Computed values

Task: estimate the r2SCAN molecular dynamics result for one impact of a neutral 5 eV Ar atom on graphite(0001) (incident at 60° from the normal, on a line that passes 1.38 Å from C at the top and 1.31 Å from C at the top, slab at 0 K, depths below the host's highest atom, negative above it) (remark: one trajectory, not a mean).
Answer: distance from the projectile to its nearest atom (at 1.3 fs) 3.51 Å, distance from the projectile to its nearest atom (at 15.6 fs) 3.19 Å, distance from the projectile to its nearest atom (at 28.6 fs) 2.83 Å, distance from the projectile to its nearest atom (at 41.6 fs) 2.56 Å, distance from the projectile to its nearest atom (at 57.2 fs) 2.52 Å and distance from the projectile to its nearest atom (at 72.8 fs) 2.59 Å

Q: What does r2SCAN molecular dynamics give for one impact of a neutral 25 eV Ar atom on bare Mo(110) surface (incident at 90° to the surface plane, undeflected path 1.56 Å from one Mo and 1.68 Å from a second, both in the topmost layer, target temperature 0 K, depth increasing inward from the highest host atom) (remark: one trajectory, not a mean)?
A: The distance from the projectile to its nearest atom (at 1.2 fs) is 4.22 Å, the distance from the projectile to its nearest atom (at 7.1 fs) is 3.63 Å, the distance from the projectile to its nearest atom (at 13 fs) is 3.05 Å, the distance from the projectile to its nearest atom (at 19 fs) is 2.52 Å, the distance from the projectile to its nearest atom (at 25.3 fs) is 2.06 Å and the distance from the projectile to its nearest atom (at 32.8 fs) is 1.80 Å.

Q: What does r2SCAN molecular dynamics give for one impact of a neutral 4 eV Xe atom on bare Pt(111) surface (45° off-normal incidence, aimed along a line 1.59 Å from one top-layer Pt atom and 1.69 Å from another, substrate temperature 0 K, depths relative to the highest substrate atom, negative above it) (remark: one trajectory, not a mean)?
A: The distance from the projectile to its nearest atom (at 1.3 fs) is 4.45 Å, the distance from the projectile to its nearest atom (at 27.2 fs) is 3.96 Å, the distance from the projectile to its nearest atom (at 53.6 fs) is 3.51 Å, the distance from the projectile to its nearest atom (at 80.2 fs) is 3.13 Å, the distance from the projectile to its nearest atom (at 107.7 fs) is 2.73 Å and the distance from the projectile to its nearest atom (at 137.3 fs) is 2.38 Å.

Task: estimate the r2SCAN molecular dynamics result for one impact of a neutral 25 eV Ar atom on bare W(110) surface (θ$_{i}$ = 0° from the normal, aim point 0.1 Å off the topmost W, impact parameter b = 0.10 Å (top W) and 1.48 Å (W, 2.1 Å deep), T$_{slab}$ = 0 K, depth = 0 at the topmost host atom, positive downward) (remark: one trajectory, not a mean).
Answer: distance from the projectile to its nearest atom (at 39.4 fs) 2.26 Å, distance from the projectile to its nearest atom (at 48 fs) 3.19 Å, distance from the projectile to its nearest atom (at 56.4 fs) 4.07 Å and distance from the projectile to its nearest atom (at 64.7 fs) 4.59 Å